Computed values

formula, symmetry, theory, E_f [eV/atom]
SrMnGa3, Pm-3m, PBEsol, -0.35